Computed values

According to r2SCAN+SOC, a (100) surface slab of iridium oxide (about 11 Å thick, with S for the outermost O) has a work function of 5.54 eV. According to PBE+D3(BJ), a 2D slab of HfSeTe (space group P3m1) (4 layers) has a mean distance to the nearest neighbour of 2.734 Å, a height between the outermost atoms of 22.53 Å and a mean spacing of the layers of 6.384 Å. At the GGA-PBE level, LiPSe2 (space group Cc) (under +2.4% of biaxial strain in the (100) plane (on the ordered crystal's own axes)) shows a computed widest gap near the Fermi level of 1.071 eV and a computed gap between filled and empty levels of 1.071 eV. At the GGA-PBEsol level, a sheet of Nb2CS2 shows a lattice constant a of 3.240 Å and a height between the outermost atoms of 5.642 Å. At the r2SCAN meta-GGA level, neutral V(Si) (site 6 of 14) in ordered Sn0.125Si0.875 (space group Pm) (32-atom cell, Sn-rich) (remark: doubtful: it includes the strain energy of another functional's geometry) shows a formation energy of 2.37 eV. At the DFT-LDA level, a (0001) slab of yttrium oxide (space group R-3c) (7.5 Å film) (remark: doubtful: it includes the strain energy of another functional's geometry) shows a surface energy of 1.68 J/m². Experiment gives Y2O3 (cubic, Ia-3) a mean surface energy of 1.66 J/m² (surface enthalpy). At the GGA-PBE level, a (11-20) slab of Mn2CaP2 (space group P-3m1) (5.6 Å film) (remark: doubtful: it includes the strain energy of another functional's geometry) shows a surface energy of 1.26 J/m². According to GGA-PBE, Sb substituting for Si in ZnSiN2 (space group P3m1) (under +1.2% of biaxial strain in the (0001) plane (on the ordered crystal's own axes), 1 in 9) has a substitution energy of 3.81 eV. At the GGA-PBEsol level, a (001) slab of α-iron (7.1 Å film) (remark: doubtful: it includes the strain energy of another functional's geometry) shows a surface energy of 2.96 J/m². Experimentally, Fe (Im-3m) has a mean surface energy of 1.95 J/m². At the GGA-PBE level, As(O) (site 2 of 4) in monoclinic aluminum niobate (1 in 32) shows a computed widest gap near the Fermi level of 1.480 eV. According to mBJ, Mn substituting for Ru in RuSbAs (space group Pmn21) (under -1% of biaxial strain in the (010) plane (on the ordered crystal's own axes), 25% Mn) (remark: doubtful: the moment doesn't fit the electron count, so bands are partly filled on this k-mesh) has a net spin moment of the cell of 2.833 μB and a largest spin moment on one atom of 2.697 μB. According to DFT-LDA, neutral As(Ga) in ordered Ga0.5Al0.5As0.5Sb0.5 (space group R3m) (under +0.8% of biaxial strain in the (0001) plane (on the ordered crystal's own axes), 28-atom cell) (remark: doubtful) has a net spin moment of the cell of 0.000 μB. According to PET-OMat-S (machine-learned potential), Cu4Ag2RhCo (space group P4/nmm) has a formation energy of 0.21 eV per atom. According to GGA-PBE, a (11-20) slab of SnPbSe2 (space group R-3m) (8.7 Å film) has a computed band gap of 0.97 eV. At the GGA-PBEsol level, a (11-20) slab of MnCdTe2 (space group P3m1) (6.8 Å film) (remark: not the ground state) shows an electron affinity of 4.49 eV. At the GGA-PBE level, PbSn3PdFe (space group C2) (remark: doubtful: it includes the strain energy of another functional's geometry) shows a formation energy of -0.05 eV per atom. According to PET-OMat-S (machine-learned potential), ordered Ge0.5Si0.5O2 (space group Cmmm) has a volume of 8.9 Å³ per atom. According to PBE+D3(BJ), a (110) slab of zinc telluride (4.4 Å film) (remark: doubtful: it includes the strain energy of another functional's geometry) has a surface energy of 0.39 J/m². When the (110) surface of ZnTe (F-43m) is measured, the surface energy is 0.56 J/m² ((110) face, fracture energy, fracture experiments). According to DFT-LDA, the (110) surface of Ti2AgZn (space group P4/mmm) (8.0 Å film) (remark: doubtful: it includes the strain energy of another functional's geometry) has a surface energy of 1.96 J/m². According to GGA-PBE, Bi(Ge) in zirconium germanate (space group P4/nbm) (1 in 4) has a net spin moment of the cell of 0.968 μB and a largest spin moment on one atom of 0.183 μB. At the GGA-PBE level, neutral V(Zn) in zinc silicate-II (28-atom cell) shows a mean outward shift of the defect site's first shell of neighbours of 0.116 Å and a largest shift of a host atom of 0.125 Å. At the LAK level, Nb3AsP2 (space group Cm) shows a density of states within about 0.4 eV of the Fermi level of 0.234 states/eV per atom. According to GGA-PBEsol, Mg5PbTeSSe4 (space group Cm) has an electron effective mass of 0.44 electron masses. According to r2SCAN+D3(BJ), a (110) slab of LaSO (space group Cmce) (13.4 Å film) has a computed smallest direct gap of 2.142 eV. At the SevenNet-l3i5 (machine-learned potential) level, a (010) slab of silver copper sulfide (space group Cmcm) (10.1 Å film) shows a surface energy of 0.29 J/m². According to GGA-PBEsol, a (100) slab of bismuth oxysulfide (space group I4/mmm) (3.8 Å film) has an electron affinity of 3.38 eV. According to GGA-PBEsol, a (100) film of LaCuAl3 (about 8 Å thick, with Ni for the outermost Cu) has a work function of 3.90 eV. According to GGA-PBE, neutral V(Ge) in ordered Sn0.5Ge0.5O2 (space group Cmmm) (24-atom cell, from the pure elements) has a formation energy of 11.02 eV. According to GGA-PBE, a (110) slab of rock-salt hafnium carbide (space group Fm-3m) (8.1 Å film) (remark: doubtful: it includes the strain energy of another functional's geometry) has a surface energy of 3.71 J/m². As measured, HfC (phase not stated) has a mean surface energy of 2.13 J/m² (1723 K, multiphase equilibrium). According to r2SCAN meta-GGA, ordered Mg0.5Cd0.5SnO3 (space group R3) has a computed widest gap near the Fermi level of 2.390 eV and a computed gap between filled and empty levels of 2.390 eV. At the DFT-LDA level, NbTaO5 (space group Pm) shows a computed widest gap near the Fermi level of 1.774 eV and a computed gap between filled and empty levels of 1.774 eV. At the r2SCAN meta-GGA level, neutral V(C) (site 2 of 3) in Ge2Si7C3 (space group Cm) (36-atom cell) shows a mean outward shift of the defect site's first shell of neighbours of -0.081 Å and a largest shift of a host atom of 0.454 Å.